DFT results

Ge₂Si₃ in R3m, No. 160 | PBEsol (remark: without LO-TO splitting) | highest-frequency Γ mode without LO–TO splitting 483 cm^-1